Calculated properties

Q: What does transition-state theory on rev-vdW-DF2//r2SCAN+rVV10 give for MoOCl4 adsorbed on a full inhibitor layer of butanethiol (bound by BuSH → C4H9S* + ½ H2; 5.9 per nm²), less one molecule per cell, on bare Mo(110) (1.54 nm² cell, gas at 10 Pa) (remark: not checked against measurements; its electronic state is in doubt; the inhibitors move aside, over an unknown barrier; with estimated vibrations)?
A: The log10 of the equilibrium fractional coverage of the molecular (non-dissociated) precursor state at 400 °C, ignoring its reactions is 0.0.

Task: estimate the r2SCAN result for an O atom (neighbours Zn at 1.94 Å (which has 4 O), Zn at 2.05 Å (4 O), In at 2.11 Å (4 O), In at 2.41 Å (6 O)) in amorphous InGaZnO4 of low density (5.24 g/cm³) (defect-free, quenched sample 4) (remark: not checked against measurements; a learned potential made the glass).
Answer: initial-state O 1s binding energy relative to the average for oxygen in the defect-free film 0.37 eV

Task: estimate the r2SCAN with HSE06 band edges result for Re on Ga's site in β-Ga2O3 in C2/m (on the 4i site with 6 O neighbours at a mean 2.00 Å) (remark: the carriers may be the host's own; a charge may not be stable; a further charge may be stable).
Answer: highest stable charge state 4 e

Q: What does HSE06 give for the in-layer Ni interstitial defect in free-standing ML 2H-WS2 (remark: the same atoms are lower as another defect; such sites, shapes and spins missed their lab check)?
A: The net spin magnetic moment (q = +1) is 1 Bohr magnetons, the Ni–W bond length to the nearest neighbor (q = +1) is 2.01 Å, the Bader charge of Ni for the defect in charge state +1 is -0.11 e, the net spin magnetic moment (q = 0) is 0.0 Bohr magnetons, the Ni–W bond length to the nearest neighbor (q = 0) is 2.01 Å and the Bader charge of Ni for the defect in charge state 0 is -0.12 e.

Task: estimate the HSE06 ΔSCF on r2SCAN+rVV10 geometries result for a surface Hf atom (bonded to 6 O, and to O of the adsorbate; 3.2 Å below the adsorbate-free surface's top heavy atom) beside intact adsorbed tBuCOOH on amorphous HfO2 with 6.7 OH per nm² (coverage 0.84 per nm²) (remark: its lab check passed, but had no case like this; one small patch, and a learned potential made the glass; its calibration, in a metal, may not carry over; at best metastable, as a reacted form is lower; less sure for a transition metal in a compound).
Answer: EB(Hf 4f7/2) (adsorbate-free surface E_vac = 0, calibrated to one experimental line) 20.85 eV

Task: estimate the DD-r2SCAN result for a vacancy of Zr next to interstitial H in monoclinic ZrO2 in P21/c (in its lowest form at each charge) (remark: not checked against measurements).
Answer: Ω_rel for q = -3 with EF at the valence-band maximum 8.1 Å³, relaxation volume ΔV_rel of the -3 charge state, Fermi energy at the conduction band edge 7.1 Å³, dE_f/dε_∥ ((001) biaxial strain, tension positive, charge state -3, EF = E_VBM) -167 meV/% and formation energy change per unit tensile strain under [100] uniaxial stress, q = -3, EF at the valence band maximum -156 meV/%

Q: What does ωB97M-V//ωB97X-D3(BJ) give for gaseous SnCl2(OtBu)⁺ (cation of: (tert-butoxo)dichlorotin) (remark: the ion is at best metastable)?
A: The ground-state 2S + 1 value is 1.

Task: estimate the r2SCAN result for 4H-SiC (P63mc) doped with nitrogen to 3.0×10²¹ cm⁻³ (6.25% of the silicon sites) (periodic array of neutral dopants, site beside 4 C (quasi-cubic), at the undoped r2SCAN lattice, site symmetry m, no spin-orbit coupling) (remark: not checked against measurements; another form is close in energy, and other methods may prefer it; one dopant per cell can't show mixed charge states).
Answer: free carriers per dopant in the host bands 0.00